α-In2Se3-type monolayer of Ga2S3 at the transition state of uniform polarization reversal, the polar form is taken with its fourfold metal below and sixfold above, doped by two symmetric gates, carriers at 300 K, atoms held fixed by DFT-PBEsol (remark: not checked against measurements) -> electronic free energy relative to its polar form with 10×10¹³ holes per cm² 66.04 meV per 5-atom cell, electronic free energy relative to its polar form with 3×10¹³ holes per cm² 100.50 meV per 5-atom cell, electronic free energy relative to its polar form with 1×10¹³ holes per cm² 113.31 meV per 5-atom cell, electronic free energy relative to its polar form with no carriers 120.19 meV per 5-atom cell, electronic free energy relative to its polar form with 1×10¹³ electrons per cm² 121.78 meV per 5-atom cell, electronic free energy relative to its polar form with 3×10¹³ electrons per cm² 124.87 meV per 5-atom cell
an α-In2Se3-type monolayer of Ga2Se3 at the transition state of uniform polarization reversal, the polar form is taken with its fourfold metal below and sixfold above, doped by two symmetric gates, carriers at 300 K, atoms held fixed by DFT-PBEsol (remark: not checked against measurements) -> electronic free energy relative to its polar form with 10×10¹³ holes per cm² 12.77 meV per 5-atom cell, electronic free energy relative to its polar form with 3×10¹³ holes per cm² 57.94 meV per 5-atom cell, electronic free energy relative to its polar form with 1×10¹³ holes per cm² 73.99 meV per 5-atom cell, electronic free energy relative to its polar form with no carriers 82.51 meV per 5-atom cell, electronic free energy relative to its polar form with 1×10¹³ electrons per cm² 86.66 meV per 5-atom cell, electronic free energy relative to its polar form with 3×10¹³ electrons per cm² 94.62 meV per 5-atom cell
α-In2Se3-type monolayer of In2S3 at the transition state of uniform polarization reversal, the polar form is taken with its fourfold metal below and sixfold above, doped by two symmetric gates, carriers at 300 K, atoms held fixed by r2SCAN+rVV10 (remark: not checked against measurements) -> electronic free energy relative to its polar form with 10×10¹³ holes per cm² 44.43 meV per 5-atom cell, electronic free energy relative to its polar form with 3×10¹³ holes per cm² 30.37 meV per 5-atom cell, electronic free energy relative to its polar form with 1×10¹³ holes per cm² 26.48 meV per 5-atom cell, electronic free energy relative to its polar form with no carriers 24.63 meV per 5-atom cell, electronic free energy relative to its polar form with 1×10¹³ electrons per cm² 26.16 meV per 5-atom cell, electronic free energy relative to its polar form with 3×10¹³ electrons per cm² 28.98 meV per 5-atom cell